DFT results

## TiN(100) (clean surface), N,N-dimethylaniline adsorbed, 1.16 nm² cell
r2SCAN+rVV10 results
closest N···Ti contact, N of the molecule to Ti of the surface: 2.59 Å
net QTAIM (Bader) charge of the adsorbed species: -0.09 e